| Compound | Symmetry | Method | Adsorption energy of whole H2 in r2SCAN [eV] |
|---|---|---|---|
| (100)-oriented orthorhombic Ca3Fe2O7 surface | No. 36 | r2SCAN meta-GGA | -0.09 |
| (10-13)-oriented trigonal La3Al4Si6 surface | No. 164 | r2SCAN meta-GGA | -0.13 |